First-principles data

* Zn2SbBr (space group P-4m2): PET-OMAD-S (machine-learned potential) elastic tensor component C44 20.77 GPa, polycrystalline Poisson's ratio ν (Hill average) 0.275, polycrystalline longitudinal sound velocity 3.351 km/s, isotropic aggregate VS 1.867 km/s, θD from the mean sound velocity 205.4 K
* ZrRh2Cu (space group Fm-3m): HSE06 elastic tensor component C44 91.91 GPa, polycrystalline Poisson's ratio ν (Hill average) 0.358
* MoRh2Al (space group I4/mmm): MACE-MPA-0 (machine-learned potential) elastic tensor component C44 74.19 GPa, polycrystalline Poisson's ratio ν (Hill average) 0.348, polycrystalline longitudinal sound velocity 5.675 km/s, isotropic aggregate VS 2.736 km/s, θD from the mean sound velocity 377.7 K
* KNa2Au3BiSb (space group R3m): PBEsol elastic tensor component C44 19.20 GPa, polycrystalline Poisson's ratio ν (Hill average) 0.276, polycrystalline longitudinal sound velocity 2.487 km/s, isotropic aggregate VS 1.383 km/s, θD from the mean sound velocity 155.0 K
* TlAlPAs (space group P-4m2): PET-OMAD-S (machine-learned potential) elastic tensor component C44 36.96 GPa, polycrystalline Poisson's ratio ν (Hill average) 0.308, polycrystalline longitudinal sound velocity 4.183 km/s, isotropic aggregate VS 2.202 km/s, θD from the mean sound velocity 251.4 K
* BaSr2La (space group P4/mmm): PET-OMAD-S (machine-learned potential) (remark: doubtful: it relaxed to a cell whose proportions differ from the given one's by over 8%) elastic tensor component C44 14.73 GPa, polycrystalline Poisson's ratio ν (Hill average) 0.157, polycrystalline longitudinal sound velocity 2.650 km/s, isotropic aggregate VS 1.690 km/s, θD from the mean sound velocity 153.2 K
* In5N2PAs2 (space group R3m): PET-OMAD-S (machine-learned potential) elastic tensor component C44 25.16 GPa, polycrystalline Poisson's ratio ν (Hill average) 0.328, theoretical Vickers hardness (Hv, empirical model) 4.234 GPa, polycrystalline longitudinal sound velocity 4.321 km/s, isotropic aggregate VS 2.184 km/s, θD from the mean sound velocity 259.7 K
* LaInAl (space group P6_3/mmc): PBEsol elastic tensor component C44 61.19 GPa, Drude ħω_p (rms average over x, y and z) 3.897 eV, intraband plasma energy for polarisation parallel to the basal plane 3.386 eV, ρ0λ averaged over transport directions 17.07 10⁻¹⁶ Ω m², (ρλ)_ab 21.25 10⁻¹⁶ Ω m², out-of-plane (c-axis) ρλ product 12.25 10⁻¹⁶ Ω m²
* BaLaPd2Ga2 (space group P-3m1): PET-MAD-S 1.6 (machine-learned potential) elastic tensor component C44 16.82 GPa, polycrystalline Poisson's ratio ν (Hill average) 0.409, polycrystalline longitudinal sound velocity 3.344 km/s, isotropic aggregate VS 1.311 km/s, θD from the mean sound velocity 151.2 K
* TaTiPd2Cu2Al2 (space group P-4m2): PET-MAD-S 1.6 (machine-learned potential) elastic tensor component C44 83.28 GPa, polycrystalline Poisson's ratio ν (Hill average) 0.355, polycrystalline longitudinal sound velocity 5.077 km/s, isotropic aggregate VS 2.409 km/s, θD from the mean sound velocity 331.1 K
* In2AgSn2 (space group P-3m1): PET-OMAD-S (machine-learned potential) elastic tensor component C44 14.64 GPa, polycrystalline Poisson's ratio ν (Hill average) 0.409, polycrystalline longitudinal sound velocity 2.800 km/s, isotropic aggregate VS 1.099 km/s, θD from the mean sound velocity 125.4 K
* AgY2ScC (space group P4/mmm): PET-MAD-S 1.6 (machine-learned potential) elastic tensor component C44 43.84 GPa, polycrystalline Poisson's ratio ν (Hill average) 0.244, polycrystalline longitudinal sound velocity 5.282 km/s, isotropic aggregate VS 3.071 km/s, θD from the mean sound velocity 364.7 K